When the gas-phase dissociative electron attachment e⁻ + TiCl(NMe2)2 → Ti(NMe2)2⁻ + Cl is calculated with PBE0-D3(BJ)//ωB97X-D3(BJ) (remark: not checked against measurements), the thermochemical reaction threshold ΔE(0 K) is 4.81 eV.
We ran HSE06 on the Σ9 (221)[1-10] symmetric tilt grain boundary in diamond-cubic C (remark: not checked against measurements) and found that its grain boundary energy per unit area is 1.298 J/m².
When a surface Co atom (bonded to 4 Si, and to N of the adsorbate; 0.7 Å above the adsorbate-free surface's top heavy atom) beside reacted N2O (split into N2 (on Co) and O (on Si)) on pristine CoSi2(111) terminated by a complete Si–Co–Si triple layer (coverage 0.91 per nm²) is calculated with RPBE ΔSCF on r²SCAN+rVV10 geometries (remark: its lab check passed, but had no case like this; its calibration, in a metal, may not carry over; other products may be lower), the Co 2p3/2 core-electron binding energy (CEBE) from E_F on a scale anchored to one measured line is 778.26 eV.
When an Pt atom occupying an W site in amorphous W2N (mean over sites) is calculated with PBEsol on r²SCAN geometries (remark: not checked against measurements; a learned potential made the glass; some hops end in hardly any well; some hops differ from the host atom's; sites were chosen for an easy hop of the host's atom), the ΔQ relative to W self-diffusion (ΔE_m − E_b, vacancy mechanism, E_b > 0 for attraction) is -0.59 eV.
We ran ωB97X-V on the product complex for the gas-phase ligand-exchange reaction MoF5 + AlCl3 → MoClF4 + AlCl2F (doublet) and found that its Mo–F distance (bond broken in the reaction) is 2.14 Å, its Mayer bond order of the reaction's scissile Mo–F bond is 0.33, its Al–Cl distance (bond broken in the reaction) is 4.82 Å, its Mayer bond order of the reaction's scissile Al–Cl bond is 0.00, its d(Mo–Cl) for the bond formed by the reaction is 2.21 Å and its Mo-Cl MBO (bond formed on reaction) is 1.24.
When CH3CH(CH3)OH* → CH3C(CH3)OH* + H* on Mo(110) is calculated with optB88-vdW//rev-vdW-DF2 (remark: not checked against measurements), the reaction energy for separately adsorbed reactants and products is -0.16 eV.
We ran r²SCAN on an O atom (bonded to 3 Ga; 3.48 Å from the defect) at interstitial H (charge -1; as a hydroxyl; nearest metals Ga at 2.3 Å, Ga at 2.4 Å, In at 2.6 Å, Ga at 2.8 Å and Ga at 3.0 Å) in amorphous indium gallium oxide with an atomic In:Ga ratio of 1:5 (remark: such values missed their lab check; a learned potential made the glass; metals trap two of the electrons, and in HSE06 such forms are almost never as stable as charge +1) and found that its C_Q (e²qQ/h) of ¹⁷O is 6.25 MHz and its EFG asymmetry parameter η is 0.69.
We ran PBE0-D3(BJ)//ωB97X-D3(BJ) (ωB97X-V for some structures) on the gas-phase oxidative addition Ru(PhEt) + CH3OH → RuH(CH3O)(PhEt) (PhEt: ethylbenzene) (remark: the same calculation in ωB97M-V missed its lab check on activation energies) and found that its activation enthalpy at 298 K relative to the separated reactants on the singlet surface is -6.2 kJ/mol.
We ran ωB97M-V//ωB97X-D3(BJ) on the reactant complex of the gas-phase reaction Hf(CH3)2Cp2 + Si(OH)(OSiH3)3 → Hf(OSi(OSiH3)3)(CH3)2Cp + CpH (singlet; second reactant: a molecular model of a lone silanol; surface modeled: silica) (remark: not checked against measurements) and found that its relative enthalpy at 298 K (vs. separated reactants) is -31.6 kJ/mol.
We ran r²SCAN on r²SCAN+rVV10 geometries on a B atom (in B2H4; bonded to 2 H and B, and to O and Ir of the surface) of reacted B2H6 (split into B2H4 (on Ir and O) and 2 × H (on Ir)) on Ir(111)-(2×2) with 0.25 ML of O in fcc sites (coverage 0.98 per nm²) (remark: other products may be lower) and found that its Bader charge on B in the ground state is 1.68 e, its Q_Bader of B (final state, incl. core-hole charge) is 0.62 e and its Bader electrons gained by the adsorbate upon core-hole creation (overestimates the charge transfer) is 1.27.
We ran PBE0-D3(BJ)//ωB97X-D3(BJ) on the gas-phase dissociative ionization e⁻ + PEt3 → PEt2 + C2H5⁺ + 2 e⁻ (remark: not checked against measurements) and found that its thermochemical reaction threshold ΔE(0 K) is 11.04 eV.
We ran r²SCAN+rVV10 on one CO molecule in amorphous organosilica (SiCOH) with a quarter of its siloxane linkages replaced by Si-CH2-Si (represented by Si32C16O48H32) (at one cell's lowest site, centred 2.8 Å from the nearest atom of the undisturbed glass, closest contact O to H 2.82 Å, at rest) (remark: the glass is a bond-switching model) and found that its ω_harm of the guest (highest mode, fixed host) is 2180 1/cm, its harmonic vibrational frequency of the guest's 2nd highest mode with the glass atoms frozen is 130 1/cm, its harmonic vibrational frequency of the guest's 3rd highest mode with the glass atoms frozen is 80 1/cm, its 4th highest guest harmonic frequency in the frozen-host approximation is 60 1/cm, its 5th highest guest harmonic frequency in the frozen-host approximation is 50 1/cm and its 6th highest guest harmonic frequency in the frozen-host approximation is 40 1/cm.